Calculated properties

When C-decorated Σ11 (113)[1-10] STGB of FCC Ir (interstitial, 2.72 solute atoms per nm²) is calculated with r2SCAN, the d_min(C-Ir) is 1.97 Å, the Bader-analysis charge state of the carbon solute (negative = electrons gained) is -0.60 e and the segregation-induced normal expansion of the grain boundary, relative to the undecorated boundary is 0.14 Å.